DFT results

[r2SCAN+U+rVV10] cubic Rb2LiMoCl6 (Fm-3m, #225): maximum local moment m_max = 2.14 μB, magnetic polarization J = 0.00 T, magnetic energy difference ΔE = E_other − E_FM (lowest-energy other order) = -4 meV per magnetic atom
[r2SCAN] L12 Co3Pt: maximum local moment m_max = 2.12 μB, magnetic polarization J = 1.52 T, magnitude of the spin polarization at the Fermi level = 67 %, magnetic energy difference ΔE = E_other − E_FM (lowest-energy other order) = 165 meV per magnetic atom; vs experimental value: Co3Pt (hexagonal, P63/mmc): saturation magnetisation = 1.382 T
[r2SCAN] rhombohedral NiMoF6 (R-3, #148): maximum local moment m_max = 1.70 μB, magnetic polarization J = 0.00 T
[r2SCAN+U] rhombohedral Mn2PtReF12 (R-3, #148): maximum local moment m_max = 4.22 μB, magnetic polarization J = 0.00 T
[r2SCAN+D4] CdWCl6 (P-6m2): maximum local moment m_max = 1.14 μB, magnetic polarization J = 0.00 T, magnetic energy difference ΔE = E_other − E_FM (lowest-energy other order) = -13 meV per magnetic atom
[r2SCAN+U] NaFeRh2O8 (P2/c) (remark: the magnetic order is undecided): maximum local moment m_max = 3.77 μB, magnetic polarization J = 0.00 T, magnitude of the spin polarization at the Fermi level = 0.0 %, magnetic energy difference ΔE = E_other − E_FM (lowest-energy other order) = -98 meV per magnetic atom
[r2SCAN] UIrPN (R-3m) (remark: the magnetic order is undecided): maximum local moment m_max = 1.08 μB, magnetic polarization J = 0.23 T, magnetic energy difference ΔE = E_other − E_FM (lowest-energy other order) = 3 meV per magnetic atom
[r2SCAN+rVV10] tetragonal TlCuMnTe2 (I-4m2, #119): maximum local moment m_max = 4.11 μB, magnetic polarization J = 0.00 T, magnetic energy difference ΔE = E_other − E_FM (lowest-energy other order) = -145 meV per magnetic atom